a free-standing (101) film of 5 cation layers cut from tetragonal (P42/nmc) Hf0.5Zr0.5O2, indexed on a 3.6 × 3.6 × 5.2 Å cell, Hf and Zr in alternate planes, with 3 NH3 taken up on each face per 45 Å² cell
functional: PBEsol on r²SCAN+rVV10 geometries
remark: not checked against measurements; it may have no barrier to the lower form; sensitive to the arrangement of H; only metastable
magnitude of the vacuum potential step across the slab: 0.07 eV